ZrNbC [R3m] / DFT (PBEsol) / DOS within ~0.2 eV of E<sub>F</sub> 0.670 states/eV per atom / average Fermi velocity 3.822 10⁵ m/s / polycrystalline shear modulus in the Voigt-Reuss-Hill approximation 43.38 GPa / Hill-averaged Young's modulus 120.0 GPa / elastic constant C<sub>11</sub> 303.8 GPa / elastic constant C<sub>12</sub> 115.4 GPa
fcc gold, +1% biaxial strain in the (001) plane / r2SCAN meta-GGA / DOS within ~0.2 eV of E<sub>F</sub> 0.270 states/eV per atom / average Fermi velocity 14.29 10⁵ m/s / intraband plasma frequency ω<sub>p</sub> (isotropic average) 9.096 eV / in-plane Drude plasma frequency 9.100 eV / intraband plasma energy for polarisation parallel to the c axis 9.087 eV / direction-averaged resistivity scaling figure of merit (ρ<sub>0λ</sub>) 8.573 10⁻¹⁶ Ω m²; vs experiment: unstrained Au (Fm-3m): plasma energy 8.89 eV (Drude fit to optical data), plasma energy 9.1 eV (Drude model parameter), plasma energy 9 eV